First-principles data

- fcc Ir Σ5(001) twist GB with Ru solute, solute concentration per unit boundary area: 1.35 nm⁻²: r2SCAN (remark: this method missed its lab check) segregation energy from its most stable site in bulk Ir (negative if bound) (most stable site) -0.05 eV
- F diffusion along the coherent interface of Ir(111) with Ru(0001), 1:1 lattice match, 0° rotation, strains of 0.5% and 0.5% in Ru: RPBE (remark: the same calculation in r2SCAN missed its lab check; an idealized interface) segregation energy from its most stable site in bulk Ir (negative if bound) -0.30 eV